Task: estimate the HSE06 result for La5Y3Bi4As2Te2 (Cm).
Answer: density of states within about 0.4 eV of the Fermi level 0.281 states/eV per atom and energy of mixing from La4Bi2AsTe and Y4Bi2AsTe in the P2/m structure 22.11 meV/atom

Task: estimate the PBEsol result for Mg7Al (I4/mmm, #139) (remark: doubtful).
Answer: density of states within about 0.4 eV of the Fermi level 0.451 states/eV per atom

Q: What does PBEsol give for sodium incorporated on the calcium sublattice (NaCa) (site 1 of 3) in SrCa5O6 (C2/m, #12) (1 out of 15) (remark: doubtful)?
A: The net spin moment of the cell is 0.453 μB and the largest spin moment on one atom is 0.078 μB.

Task: estimate the PBEsol+SOC result for Si substituting for Ga in PtAuGa2 (P-3m1) (16.7% Si).
Answer: density of states within about 0.4 eV of the Fermi level 0.415 states/eV per atom

Q: What does PBEsol give for the (100) TiMo2Ga2 surface (P4/mbm, #127) (10.0 Å thick film)?
A: The calculated band gap is 0.00 eV.

Task: estimate the OFR2 result for oxygen incorporated on the fluorine sublattice (OF) (site 5 of 6) in AuAs2F12 (P-1, #2) (1 out of 24).
Answer: density of states within about 0.4 eV of the Fermi level 0.100 states/eV per atom

Q: What does r2SCAN give for N substituting for O (next to 2 Pt) in Ca2PtO4 (Pbam) (1 in 16)?
A: The substitution energy is 3.36 eV.

Q: What does r2SCAN give for Y4Ag4SeS3Te4 (Cm, #8)?
A: The mean distance from Se to its 7 nearest neighbours is 3.037 Å and the mean distance from S to its 7 nearest neighbours is 2.999 Å.